Computed values

1. Pb$_{3}$Si$_{3}$N$_{8}$ (P$\bar{6}$), +0.8% biaxial strain in the (0001) plane: MS1 strain energy per atom 0.878 meV per atom, mean in-plane stress (negative in compression) 1.833 GPa
2. CuV$_{2}$O$_{6}$ (P$\bar{1}$), +2% uniaxial strain along [001]: MACE-MPA-0+D3(BJ) (machine-learned potential) strain energy per atom 0.834 meV per atom, uniaxial stress σ (positive in tension) 1.048 GPa